* Br4I2Rb (space group Fddd, orthorhombic): r²SCAN+rVV10 mean Bader effective charge QB of Rb 0.87 e, mean Bader effective charge QB of I 0.37 e, mean Bader effective charge QB of Br -0.40 e
* FeOSeSr (space group Pnma, orthorhombic): r2SCAN mean Bader effective charge QB of Sr 1.55 e, mean Bader effective charge QB of Fe 1.13 e, mean Bader effective charge QB of O -1.36 e, mean Bader effective charge QB of Se -1.32 e
* Sr2IrO3 (strontium iridium oxide) (space group Immm, orthorhombic): r2SCAN visible light transmittance of a 10 nm film 78 %, spectral extent of optical hyperbolicity 2.35 eV, avg. Im ε_inter for λ from 800 to 2500 nm 0.58
* P2Pb3S8 (space group P213, cubic): r²SCAN+rVV10 volume per atom 25.1 Å³ per atom